Computed values

## Sn 3-atom cluster on α-cristobalite SiO$_2$(101) with 4.9 F per square nanometre, no reaction with the surface
GGA-PBEsol results
remark: the same calculation in r2SCAN+rVV10 missed its lab check
energy of the heaped or upright form less the flat-lying form: 0.04 eV

## graphene-supported Ru_2 cluster, no reaction with the surface
rev-vdW-DF2 results
remark: the same calculation in r2SCAN+rVV10 missed its lab check
energy of the heaped or upright form less the flat-lying form: 0.13 eV

## 5-atom iridium nucleus on the clean IrO$_2$(110) surface, no reaction with the surface
RPBE results
remark: the same calculation in r2SCAN+rVV10 missed its lab check; the thin slab distorts
energy of the heaped or upright form less the flat-lying form: -1.24 eV

## a 6-atom Ir cluster on a free monolayer of MoS2, with one top S in 16 missing, unreacted with the surface
GGA-PBEsol results
remark: the same calculation in r2SCAN+rVV10 missed its lab check; the flat form isn't level
energy of the heaped or upright form less the flat-lying form: -1.47 eV

## homoepitaxial Ag cluster of 6 atoms on Ag(111), no reaction with the surface
RPBE results
remark: the same calculation in r2SCAN+rVV10 missed its lab check
energy of the heaped or upright form less the flat-lying form: 0.14 eV

## a 5-atom W cluster on monolayer 1T-HfS2, unreacted with the surface
r²SCAN+rVV10 results
remark: this method missed its lab check; rests on an intact structure that is metastable against reacting with the surface; the flat form isn't level
energy of the heaped or upright form less the flat-lying form: -1.86 eV

## 5-atom rhodium nucleus on the clean TiC(100) surface, no reaction with the surface
r²SCAN+rVV10 results
remark: this method missed its lab check; a larger cell may hold a lower, longer shape; rests on an intact structure that is metastable against reacting with the surface
energy of the heaped or upright form less the flat-lying form: 0.48 eV

## a 2-atom Rh cluster on hydroxylated α-Al2O3(0001), with 15.3 bridging OH per nm², unreacted with the surface
r²SCAN+rVV10 results
remark: this method missed its lab check
energy of the heaped or upright form less the flat-lying form: -0.15 eV